First-principles data

Formula, Space group, Case, Theory, Theoretical band gap E_g [eV]
BaLaCuS3, P21/m, "(010) surface, 6.1 Å film", HSE12s, 1.9
Zr2Zn2GaAl(11-20) surface, P-6m2, 8.5 Å thick film, rev-vdW-DF2, 0.0
In2Te, -, "(110) film, about 12 Å thick, with Ag for the outermost In", HISS, 0.0
Sr2CaGa2Ge2(010) surface, Immm, 11.6 Å thick film, DFT-PBEsol, 0.0